Calculated properties

Formula  System  Method  Remark  Result
a-Ga–Ge–Se (5 at.% Ga, 16 at.% Ge and 79 at.% Se)  -  r²SCAN with HSE06's shift  a learned potential made the glass  refractive index at 1550 nm 2.530
amorphous Zn56Mg20Sn16Ga8 oxide  -  r²SCAN+rVV10  a learned potential made the glass  density 5.388 g/cm³; Young's modulus 114.056 GPa; mean coordination of the cations 4.578; mean bond length 2.000 Å; formation energy -1.883 eV/atom
a-TiLaNbTeOx (Ti:La:Nb:Te = 27:26:19:28)  -  r2SCAN  a learned potential made the glass  static dielectric constant 23.307
a-Si0.667C0.25N0.083:H (28 at.% H, mass density 1.951 g cm⁻³)  -  r²SCAN+rVV10  a learned potential made the glass; the alloy has partly unmixed; this method failed its lab check; its conductivities tend to be low  Allen-Feldman thermal conductivity (600 K) 0.580 W/(m K)
a-TaTiOx (Ta:Ti = 60:40)  -  r²SCAN+rVV10  a learned potential made the glass; this method failed its lab check; its conductivities tend to be low  Allen-Feldman thermal conductivity (600 K) 0.993 W/(m K)
a-TaAlZrOx (Ta:Al:Zr = 39:37:24)  -  r²SCAN+rVV10  a learned potential made the glass  harmonic heat capacity (100 K) 0.150 J/(g K); harmonic heat capacity (150 K) 0.234 J/(g K); harmonic heat capacity (200 K) 0.302 J/(g K); harmonic heat capacity (250 K) 0.356 J/(g K); harmonic heat capacity (300 K) 0.396 J/(g K); harmonic heat capacity (400 K) 0.451 J/(g K)
amorphous Co–Fe–B alloy (63 at.% Co, 26 at.% Fe and 11 at.% B)  -  r2SCAN  a learned potential made the glass  density 8.259 g/cm³; mean coordination 12.32; mean bond length 2.473 Å; formation energy 0.048 eV/atom
a-Hf-Zr-Sr-O-N (cation ratio Hf:Zr:Sr = 56:36:8, N/(N+O) = 0.45)  -  r²SCAN+rVV10  a learned potential made the glass  density 7.944 g/cm³; Young's modulus 145.699 GPa; mean coordination of the cations 5.920; mean bond length 2.184 Å; formation energy -2.729 eV/atom
a-GaO (atomic ratio Ga:O = 40:60)  I(O) defect, mean over sites, Fermi level at the valence band's top, against solid I2 and O2 molecules  r2SCAN  the same calculation in HSE06 failed its lab check; a learned potential made the glass; only 2 of 6 sites gave a value  formation energy (charge 0) 5.90 eV
a-Si0.778N0.222:H (19 at.% H, mass density 2.310 g cm⁻³)  -  r²SCAN+rVV10  a learned potential made the glass; this method failed its lab check; its conductivities tend to be low  Allen-Feldman thermal conductivity at 300 K 0.688 W/(m K); thermal diffusivity at 300 K 0.383 mm²/s
a-Si–Se (29 at.% Si and 71 at.% Se)  -  r²SCAN+rVV10  a learned potential made the glass; this method failed its lab check; its conductivities tend to be low  Allen-Feldman thermal conductivity at 300 K 0.156 W/(m K); thermal diffusivity at 300 K 0.132 mm²/s
amorphous W-doped In2O3 (18 cation % W)  -  r²SCAN+rVV10  a learned potential made the glass; this method failed its lab check; its conductivities tend to be low  Allen-Feldman thermal conductivity at 300 K 0.727 W/(m K); thermal diffusivity at 300 K 0.299 mm²/s
a-Sb–Te–Se (59 at.% Sb, 14 at.% Te and 27 at.% Se)  -  r²SCAN with HSE06's shift  a learned potential made the glass  refractive index at 1550 nm 5.182
amorphous ZrSiO4  -  r²SCAN+rVV10  a learned potential made the glass  density 3.81 g/cm³
a-PbO-Bi2O3-SiO2 (22.9 mol% SiO2 and 19.4 mol% Bi2O3, balance PbO)  -  r²SCAN+rVV10  a learned potential made the glass; the cells have voids  density 7.26 g/cm³
amorphous Si83Ba17 oxide  -  r²SCAN+rVV10  a learned potential made the glass; this method failed its lab check; its conductivities tend to be low  Allen-Feldman thermal conductivity at 300 K 0.696 W/(m K); thermal diffusivity at 300 K 0.410 mm²/s
amorphous Ge49In19Te32  -  r²SCAN+rVV10  a learned potential made the glass; this method failed its lab check; its conductivities tend to be low  Allen-Feldman thermal conductivity (600 K) 0.197 W/(m K)
a-Ag–Ge–Se–S (5 at.% Ag, 17 at.% Ge, 50 at.% Se and 28 at.% S)  -  r²SCAN+rVV10  a learned potential made the glass; its conductivities tend to be high  Cahill-Pohl minimum thermal conductivity at 300 K 0.29 W/(m K); Cahill-Pohl minimum thermal conductivity at high temperature 0.29 W/(m K); longitudinal speed of sound 2.34 km/s; transverse speed of sound 1.24 km/s
amorphous tin gallium oxide (Ga/(Sn+Ga) = 0.21)  -  r²SCAN+rVV10  a learned potential made the glass  electronic dielectric constant 4.30; static dielectric constant 15.3
amorphous Ge31Se69  -  r²SCAN+rVV10  a learned potential made the glass; this method failed its lab check; its conductivities tend to be low  Allen-Feldman thermal conductivity (600 K) 0.156 W/(m K)
amorphous silicon titanium oxide (Si0.77Ti0.23O2)  -  r²SCAN+rVV10  a learned potential made the glass  mean Born charge (O) -1.76 e; mean Born charge (Si) 3.44 e; mean Born charge (Ti) 3.77 e
amorphous Si42Al23Zr23Sr12 oxynitride with 44% N  -  r²SCAN+rVV10  a learned potential made the glass  mean Born charge (Al) 2.76 e; mean Born charge (N) -2.49 e; mean Born charge (O) -2.12 e; mean Born charge (Si) 3.18 e; mean Born charge (Sr) 2.60 e; mean Born charge (Zr) 4.39 e
a-Ge–Si–Sb–Te (24 at.% Ge, 21 at.% Si, 24 at.% Sb and 31 at.% Te)  -  r²SCAN with HSE06's shift  a learned potential made the glass  refractive index at 1550 nm 4.334
a-HfSiYOx (Hf:Si:Y = 59:23:18)  -  r²SCAN+rVV10  a learned potential made the glass  harmonic heat capacity (100 K) 0.137 J/(g K); harmonic heat capacity (150 K) 0.205 J/(g K); harmonic heat capacity (200 K) 0.259 J/(g K); harmonic heat capacity (250 K) 0.301 J/(g K); harmonic heat capacity (300 K) 0.332 J/(g K); harmonic heat capacity (400 K) 0.374 J/(g K)